Q: What does r2SCAN+rVV10 give for BiBaKO₄ in I4mm?
A: The atomic volume is 17 Å³/atom.

Q: What does r2SCAN meta-GGA give for KSbS₂ in C2/c?
A: The atomic volume is 30 Å³/atom.